Calculated properties

- Cs2WS4 (Pnma): r²SCAN+rVV10 formation energy per atom -1.22 eV per atom